We ran WC on a (110)-oriented slab of CrMnAl2 (≈10 Å thick, Al → Cd substitution at the outermost Al sites) and found that its work function is 4.30 eV.
We ran HSE on TaN in P63/mmc and found that its calculated band gap is 0.00 eV. Experiment gives TaN (ε, hexagonal B35) a band gap of 0 eV (a metal, no gap).
We ran GGA-PBEsol on a Pb dopant on a Mo site in MoRu2Ni2 in I4mm (substituted fraction x = 1/5) and found that its density of states within about 0.4 eV of the Fermi level is 1.266 states/eV per atom.
When a Lu dopant on an In site (10-fold site) in tetragonal indium(II) telluride in I4/mcm (substituted fraction x = 1/16) is calculated with GGA-PBEsol (remark: doubtful: the cell's symmetry or starting geometry may have kept it from a lower structure), the substitution energy is -1.60 eV.
We ran GGA-PBEsol on a vanadium dopant on a Sn site in Cd2SnSe4 in I-4 (substituted fraction x = 1/5) and found that its net spin moment of the cell is 0.979 μB and its largest spin moment on one atom is 0.863 μB.
We ran PBEsol+SOC on KRbCoF6 in F-43m and found that its net moment is 0.11 μB per atom.
When the (11-20) surface of Rb2LiAlF6 in P-3m1 (11.7 Å film) is calculated with HSE, the calculated band gap is 7.43 eV.
When Ir2BiO6 in P-31m is calculated with r²SCAN (remark: not the ground state), the energy of formation is -0.94 eV per atom.
When a Hf dopant on a Ti site (site 1 of 5) in titanium monoaluminide in P3m1 (substituted fraction x = 1/20) is calculated with r²SCAN, the lattice constant a is 2.923 Å, the lattice constant c is 22.63 Å, the mean distance from the doped site to its 12 nearest neighbours is 2.908 Å and the change in volume per atom is 0.829 %.
We ran r²SCAN on the (110) face of V2IrTe6 in C2/m (7.7 Å thin film) and found that its work function is 5.20 eV.
We ran PET-OMAD-S (machine-learned potential) on a neutral In-on-P antisite (site 1 of 2) in In3PSb2 in P3m1 (36-atom cell, from the pure elements) and found that its defect formation energy is 1.47 eV.
When Al substituting for Zn (site 2 of 3) in Ba2Zn4In3Sn in P-4m2 (1 in 16) is calculated with r²SCAN, the substitution energy is -0.03 eV.
When Re substituting for Zr in ZrO2 in P42/nmc (1 in 16) is calculated with HSE, the lattice constant a is 3.582 Å, the lattice constant c is 5.160 Å, the mean distance from the doped site to its 4 nearest neighbours is 1.990 Å and the change in volume per atom is -1.155 %.
When a neutral Nb antisite on the Ti site in TiNb2 in I4/mmm (27 atoms/cell) is calculated with r²SCAN, the largest shift of a host atom is 0.071 Å.
When a Lu dopant on a Zr site in MgZrNb2O8 in P2 (substituted fraction x = 1/4) is calculated with r2SCAN+rVV10, the net spin moment of the cell is 1 μB and the largest spin moment on one atom is 0.088 μB.
We ran HSE on the (11-20) face of RbTlZn2Sb2 in P-3m1 (6.8 Å thin film) and found that its calculated band gap is 0.95 eV.
When a neutral Al antisite on the Zr site in Zr2PtPdAl2 in P-6m2 (36 atoms/cell) is calculated with r²SCAN, the mean outward shift of the defect site's first shell of neighbours is -0.056 Å and the largest shift of a host atom is 0.185 Å.
When neutral interstitial Cu in Ba3Hf2VO9 in P-3m1 (30 atoms/cell) is calculated with HSE (remark: doubtful), the density of states within about 0.4 eV of the Fermi level is 0.002 states/eV per atom.
We ran r2SCANh on BeZn4S3Te2 in R3m and found that its calculated widest gap near the Fermi level is 1.534 eV and its calculated gap between filled and empty levels is 1.534 eV.
We ran HSE on the (100) surface of LaBiO3 in Pnma (12.9 Å film) and found that its calculated band gap is 3.39 eV.
We ran vdW-DF-C09 on Te substituting for I in CaMn2I6 in P-31m (1 in 18) and found that its calculated widest gap near the Fermi level is 0.829 eV and its calculated gap between filled and empty levels is 0.000 eV.
When ordered CdS0.25Se0.25Te0.5 in I-42m is calculated with B1WC, the calculated widest gap near the Fermi level is 1.280 eV and the calculated gap between filled and empty levels is 1.280 eV.
When ordered In0.4Ga0.6P0.2As0.8 in Cm is calculated with HSE, the calculated widest gap near the Fermi level is 0.972 eV and the calculated gap between filled and empty levels is 0.972 eV.
We ran HISS on the (100) face of Zn2GaNO2 in Cmc21 (4.8 Å thin film) and found that its calculated smallest direct gap is 3.754 eV.